Calculated properties

P42/mnm MgF2(100) on F-43m TbNiSb(110), fit 2 was studied in r2SCAN+rVV10 with HSE06 band edges (remark: 4f levels left out), where its valence band discontinuity ΔEv (positive if higher in MgF2) equals -7.38 eV and its conduction band discontinuity ΔEc (positive if higher in MgF2) equals 1.80 eV.
Within r2SCAN+rVV10, P2_1/c MoO2 (010) on Fm-3m Ca (100) is found to have an ideal work of separation (W_sep) of 2.37 J/m², a minimum interfacial distance of 2.13 Å and a ΔΦ (MoO2 relative to Ca) of 3.39 eV.
Within r2SCAN+rVV10, Pnma TiSi (001) on F-43m CdSe (110) is found to have a minimum interfacial distance of 2.45 Å and an interface dipole Δ of -0.628 eV.
Within r2SCAN with HSE06 band edges, LaSi2/InAlAs2 (110) (remark: this method failed a lab check: a barrier's change between two contacts on one III–V crystal; this method failed a lab check: a barrier's change between two nitrides or other such compounds on Si or Ge) is found to have a Schottky barrier Φn of 0.333 eV and a Schottky barrier Φp of 1.03 eV.
Co3Ru on amorphous ZrO2 was studied in r2SCAN meta-GGA (remark: a learned potential made the glass; this method failed a lab check: effective work function on HfO₂), where its effective work function equals 4.50 eV.
Within r2SCAN+rVV10, P6_3/mmc Mg (0001) on R-3m RbSmO2 (0001) is found to have a minimum interfacial distance of 3.91 Å and an interface dipole Δ of 2.16 eV.
Within r2SCAN+rVV10, Pnma TiSi(110) on P6/mmm BaAg5(11-21) is found to have an ideal work of separation (W_sep) of 1.76 J/m², a minimum interfacial distance of 2.54 Å and a ΔΦ (TiSi relative to BaAg5) of 0.767 eV.
Within r2SCAN+rVV10, I-42d CdGeAs2 (100) on P6_3mc AlN (0001)A is found to have an ideal work of separation (W_sep) of 2.40 J/m², a minimum interfacial distance of 1.95 Å and an interface dipole Δ of 1.33 eV.
Within r2SCAN+rVV10, Fm-3m Pt (100) on P6_3/mmc WB2 (10-13), fit 2 is found to have an ideal work of separation (W_sep) of 4.70 J/m², a minimum interfacial distance of 2.06 Å and a ΔΦ (Pt relative to WB2) of 1.10 eV.
Fm-3m Au (100) on Pa-3 MgTe2 (100), fit 3 was studied in r2SCAN+rVV10 (remark: this method failed a lab check: work of separation), where its ideal work of separation (W_sep) equals 0.982 J/m².
Within r2SCAN+rVV10, Cmcm CrB(010) on P21/c Pb2O3(10-1) is found to have a minimum interfacial distance of 1.65 Å and an interface dipole Δ of -0.382 eV.
monolayer TiNBr stacked on monolayer PbFI was studied in r2SCAN+rVV10 with HSE06 band edges (remark: this method failed a lab check: barrier for holes), where its valence band discontinuity ΔEv (positive if higher in PbFI) equals -0.0202 eV.
BL TaTe2 was studied in r2SCAN+rVV10, where its interlayer normal stiffness equals 70.0 GPa/nm, its shear stiffness per unit area equals 28.3 GPa/nm and its gap between the layers' outermost nuclei equals 2.79 Å.
Within r2SCAN+rVV10 with HSE06 band edges, Fm-3m SrCl2 (111) covered by P6/mmm TaB2 (10-11) (remark: this method failed a lab check: a barrier's change between two metals on one substrate) is found to have a Schottky barrier Φn of 2.57 eV and a Schottky barrier Φp of 4.08 eV.
Within r2SCAN+rVV10, P4/mmm TiAl (101) on I-42d CuGaS2 (103) is found to have a minimum interfacial distance of 2.35 Å and an interface dipole Δ of -0.718 eV.
Ccce AuSn4 (010) on Fm-3m Al (100) was studied in r2SCAN+rVV10, where its ideal work of separation (W_sep) equals 1.50 J/m², its minimum interfacial distance equals 2.62 Å and its ΔΦ (AuSn4 relative to Al) equals -0.147 eV.
Within r2SCAN with HSE06 band edges, Os/GaP (110) (remark: this method failed a lab check: a barrier's change between two contacts on one III–V crystal; this method failed a lab check: a barrier's change between two nitrides or other such compounds on Si or Ge) is found to have a Schottky barrier Φn of 0.945 eV and a Schottky barrier Φp of 1.29 eV.
monolayer ZrSSe stacked on monolayer PtSe2 was studied in r2SCAN+rVV10 with HSE06 band edges (remark: this method failed a lab check: barrier for holes), where its valence band discontinuity ΔEv (positive if higher in PtSe2) equals 0.416 eV.
Within HSE06 with spin–orbit coupling, a Si0.1875Ge0.78125Sn0.03125/Ge heterostructure, coherently strained to (110)-oriented Ge is found to have a conduction band discontinuity ΔEc (positive if higher in Ge) of -0.0132 eV, a valence band discontinuity ΔEv (positive if higher in Si0.1875Ge0.78125Sn0.03125) of -0.102 eV, a computed band gap of Si0.1875Ge0.78125Sn0.03125 of 0.831 eV and a computed band gap of Ge of 0.716 eV.
YOBr on BiClTe was studied in r2SCAN+rVV10 with HSE06 band edges, where its conduction band discontinuity ΔEc (positive if higher in YOBr) equals 2.26 eV.
Within r2SCAN+rVV10 with HSE06 band edges, Im-3m Ta(110) on Fm-3m K2O(111) (remark: this method failed a lab check: a barrier's change between two metals on one substrate) is found to have a Schottky barrier Φn of 2.56 eV and a Schottky barrier Φp of 0.651 eV.
Within HSE06 with spin–orbit coupling, an InGaP (In content 50%)/In0.25Al0.75As0.25P0.75 heterostructure, coherently strained to (001)-oriented In0.25Al0.75As0.25P0.75 is found to have a conduction band discontinuity ΔEc (positive if higher in In0.25Al0.75As0.25P0.75) of -0.173 eV, a valence band discontinuity ΔEv (positive if higher in In0.5Ga0.5P) of 0.263 eV, a computed band gap of In0.5Ga0.5P of 1.96 eV and a computed band gap of In0.25Al0.75As0.25P0.75 of 2.05 eV.
Within r2SCAN+rVV10 with HSE06 band edges, Ir(111) on LiNbO3(11−20) (lithium niobate structure) is found to have a Schottky barrier Φn of 1.41 eV.
the Cu–a-HfSiO4 interface was studied in r2SCAN with HSE06 band edges (remark: a learned potential made the glass; doubtful), where its Schottky barrier Φp equals 4.29 eV.